Calculations on MgZnS2 (R3m, no. 160) with r2SCAN yield a lowest zone-centre optic mode frequency (negative when imaginary) of 78.38 cm^-1, an average lattice thermal conductivity at room temperature of 16.39 W m⁻¹ K⁻¹, a phonon thermal conductivity perpendicular to the c-axis at room temperature of 17.63 W m⁻¹ K⁻¹ and a mean κ_lat of the monoisotopic crystal at room temperature of 17.15 W m⁻¹ K⁻¹.
Calculations on GaNbO4 (F-43m, no. 216) with HSE06 yield a lowest zone-centre optic mode frequency (negative when imaginary) of 37.90 cm^-1.
Calculations on SrCO3 (R3m, no. 160) (uniaxial [1-100] strain of +2%, laterally clamped) with MACE-MPA-0 (machine-learned potential) yield a lowest zone-centre optic mode frequency (negative when imaginary) of 29.75 cm^-1.
With r2SCAN, we obtain for V3Cu (Cmmm, no. 65) (pressurized to 20 GPa) a lowest zone-centre optic mode frequency (negative when imaginary) of 111.5 cm^-1.
With PET-OMat-S (machine-learned potential), we obtain for stannite Ag2CdSnSe4 (+1.5% (110) biaxial strain) a lowest zone-centre optic mode frequency (negative when imaginary) of 31.39 cm^-1.
With LDA, we obtain for Sr2SeH2 (I4/mmm, no. 139) (+4.5% shear, axes [110] and [001]) a lowest zone-centre optic mode frequency (negative when imaginary) of 94.96 cm^-1, a one-third of the trace of the high-frequency dielectric tensor of 5.351 and an isotropically averaged refractive index n(λ → ∞) of 2.313.
With r2SCAN, we obtain for rh-In2O3 (+1.5% (11-20) biaxial strain) a lowest zone-centre optic mode frequency (negative when imaginary) of 124.0 cm^-1, a one-third of the trace of the high-frequency dielectric tensor of 4.526 and an isotropically averaged refractive index n(λ → ∞) of 2.127. As measured, unstrained In2O3 (bixbyite, Ia-3) has an electronic permittivity of 4.6. As measured, unstrained In2O3 (cubic, Tl2O3 type, Ia-3) has a refractive index of 2.08 (at 589.3 nm).
Calculations on GaSb2BP4 (Pm, no. 6) with r2SCAN yield a lowest zone-centre optic mode frequency (negative when imaginary) of 62.52 cm^-1.
With SevenNet-l3i5 (machine-learned potential), we obtain for In2GaAl2N5 (I-4m2, no. 119) a lowest zone-centre optic mode frequency (negative when imaginary) of 88.38 cm^-1.
Calculations on RuAsTe (P2_1/c, no. 14) with BEEF-vdW yield a lowest zone-centre optic mode frequency (negative when imaginary) of 92.66 cm^-1.
Calculations on Ag2CdGeS4 (I-42m, no. 121) (-2% [100] uniaxial strain) with HSE06 yield a lowest zone-centre optic mode frequency (negative when imaginary) of 41.11 cm^-1.
With PBEsol, we obtain for KCuC2 (P4/mmm, no. 123) a lowest zone-centre optic mode frequency (negative when imaginary) of 60.36 cm^-1, a one-third of the trace of the high-frequency dielectric tensor of 3.979 and an isotropically averaged refractive index n(λ → ∞) of 1.995.
With r2SCAN, we obtain for BaLiBSe3 (C2/m, no. 12) (pressurized to 6 GPa) a lowest zone-centre optic mode frequency (negative when imaginary) of 21.79 cm^-1.
With LDA, we obtain for TlZnF3 (Pm-3m, no. 221) a lowest zone-centre optic mode frequency (negative when imaginary) of 85.51 cm^-1.
With PBEsol, we obtain for InGa2AlAs4 (P3m1, no. 156) a lowest zone-centre optic mode frequency (negative when imaginary) of 39.35 cm^-1.
Calculations on Ni2CuMg3 (P-3m1, no. 164) with PET-OMat-S (machine-learned potential) yield a lowest zone-centre optic mode frequency (negative when imaginary) of 107.3 cm^-1.
With r2SCAN+rVV10, we obtain for GeZr2S3Se3 (P3m1, no. 156) (+0.75% (10-10) biaxial strain) a lowest zone-centre optic mode frequency (negative when imaginary) of 20.93 cm^-1.
Calculations on Y2O2S (C2/c, no. 15) with r2SCAN yield a lowest zone-centre optic mode frequency (negative when imaginary) of 80.43 cm^-1, a one-third of the trace of the high-frequency dielectric tensor of 4.813 and an isotropically averaged refractive index n(λ → ∞) of 2.194. Experiment gives Y2O2S (P-3m1) a refractive index of 2.15.
With PET-OMat-S+D3(BJ) (machine-learned potential), we obtain for V2O5 (P-1, no. 2) (+2% [100] uniaxial strain) a lowest zone-centre optic mode frequency (negative when imaginary) of 69.79 cm^-1.
Calculations on Sr4SiGeO8 (F222, no. 22) with r2SCAN yield a lowest zone-centre optic mode frequency (negative when imaginary) of 69.01 cm^-1.
Calculations on Pt2CuAl (P4/mmm, no. 123) with optB88-vdW yield a lowest zone-centre optic mode frequency (negative when imaginary) of 95.34 cm^-1.
Calculations on Ba3Zn2P4 (C2/m) with PBEsol yield a lowest zone-centre optic mode frequency (negative when imaginary) of 55.15 cm^-1.
With PET-OMAD-S (machine-learned potential), we obtain for CaF2-type PtAl2 (-3.6% [001] uniaxial strain) a lowest zone-centre optic mode frequency (negative when imaginary) of 238.2 cm^-1.
With HSE06, we obtain for Sr2Zn2Al (Immm, no. 71) a lowest zone-centre optic mode frequency (negative when imaginary) of 80.78 cm^-1.